Calculated properties

* amorphous InGaZnO4 quenched at 3 K/ps, O atom (bonded to 1 In and 2 Ga; to 1 In, 2 Ga and 1 Zn without the defect; 3.81 Å from the defect) at interstitial H (charge -1; as a hydroxyl; nearest metals Ga at 2.4 Å, Ga at 2.4 Å, Zn at 2.5 Å, In at 3.1 Å and In at 3.2 Å): LAK on r2SCAN geometries (remark: such values missed their lab check; a learned potential made the glass; metals trap two of the electrons, and in HSE06 such forms are almost never as stable as charge +1; includes a lasting rearrangement of the glass; the sign means little, as η is near 1) quadrupole coupling C_Q of ¹⁷O 4.05 MHz
* amorphous In-Ga-Zn-O (In:Ga:Zn = 1:3:2), O atom (bonded to 2 Ga and 1 Zn; 3.44 Å from the defect) at interstitial H (charge -1; as a hydroxyl; nearest metals Ga at 2.3 Å, Zn at 2.5 Å, Ga at 2.8 Å, Zn at 2.8 Å and Ga at 2.9 Å): HSE06 on r2SCAN geometries (remark: such values missed their lab check; a learned potential made the glass; metals trap two of the electrons, and in HSE06 such forms are almost never as stable as charge +1) quadrupole coupling C_Q of ¹⁷O 5.75 MHz